We ran r2SCAN on PbMgZnF6 (space group P-31c) and found that its minimum magnesium–fluorine bond distance d_min is 1.99 Å, its minimum zinc–fluorine bond distance d_min is 2.03 Å and its minimum lead–fluorine bond distance d_min is 2.48 Å.

We ran r2SCAN on EuRu2Ge2 (space group I4/mmm) and found that its avg. Bader charge (Eu) is 1.43 e, its avg. Bader charge (Ru) is -0.55 e and its avg. Bader charge (Ge) is -0.16 e.

When RbBeBr3 (space group C2/m) is calculated with r²SCAN+rVV10, the avg. Bader vol. (Rb) is 28.6 Å^3, the avg. Bader vol. (Be) is 2.1 Å^3 and the avg. Bader vol. (Br) is 38.9 Å^3.

We ran r2SCAN on Ti4Fe3Pt (space group P4/mmm) and found that its Ti-3d N(EF) per eV per Ti atom is 0.50, its Fe-3d N(EF) per eV per Fe atom is 0.42 and its Pt-5d N(EF) per eV per Pt atom is 0.23.

We ran r2SCAN on Sc4AuS2 (space group Cmcm) and found that its bare intraband plasma frequency ħω_p is 2.51 eV, its minimum unscreened plasma energy over polarizations is 1.65 eV, its lowest plasmon energy ħω_pl is 12.91 eV, its −Re(ε)/Im(ε) at a wavelength of 633 nm is 0.10, its absorptance averaged over the solar spectrum in the opaque limit is 49 % and its VLT (10 nm film) is 41 %.

When La6CO5 (space group C2/m) is calculated with HSE06, the calculated bandgap is 0.0 eV.

We ran r2SCAN on Sn5Bi (space group P6/mmm) and found that its Sn 5s electron count per atom (filled states) is 1.6, its normalized first moment of the occupied Sn 5s projected density of states about EF is -6.85 eV, its Sn 5p electron count per atom (filled states) is 2.4, its normalized first moment of the occupied Sn 5p projected density of states about EF is -3.10 eV, its Bi 6s electron count per atom (filled states) is 1.8 and its normalized first moment of the occupied Bi 6s projected density of states about EF is -10.98 eV.

We ran r2SCAN on BaSbS2F (space group P4/nmm) and found that its avg. Bader charge (Ba) is 1.60 e, its avg. Bader charge (Sb) is 1.25 e, its avg. Bader charge (S) is -1.00 e and its avg. Bader charge (F) is -0.84 e.

We ran r²SCAN+U on Ba2MnCrO6 (space group C2/m) and found that its n-type DOS effective mass is 2.8 m₀, its Nc at 300 K is 1.2e+20 cm⁻³, its ΔE to next CB (same spin) is 2.08 eV, its ΔE from CBM to opposite-spin CBM is 1.24 eV, its effective mass of holes is 4.4 m₀ and its valence band DOS mass is 4.8 m₀.

When Ag3BO3 (space group P63/mmc) is calculated with r²SCAN+rVV10, the avg. Bader vol. (Ag) is 18.8 Å^3, the avg. Bader vol. (B) is 1.5 Å^3 and the avg. Bader vol. (O) is 12.4 Å^3.

We ran r2SCAN on Ga2AlCrSe6 (space group C2/c) and found that its electron effective mass at 11° from the normal to the ab plane is 1.4 m₀, its electron m* at 11° relative to the a axis is 1.9 m₀ and its electron effective mass along the b axis is 2.8 m₀.

We ran r2SCAN on Sc5Ga (space group Cm) and found that its Sc-3d N(EF) per eV per Sc atom is 0.57, its Ga-4s N(EF) per eV per Ga atom is 0.013 and its Ga-4p N(EF) per eV per Ga atom is 0.23.